According to LDA, CaPtBi2 in No. 187 (remark: doubtful: the cell and its end members may not have kept one structure) has an excess enthalpy over a mechanical mixture of P63/mmc CaBi and P63/mmc PtBi of 159.0 meV/atom. According to PET-OMat-S (machine-learned potential), Ca2PtBi3 in No. 155 (remark: doubtful: the cell and its end members may not have kept one structure) has an excess enthalpy over a mechanical mixture of P63/mmc CaBi and P63/mmc PtBi of 68.64 meV/atom.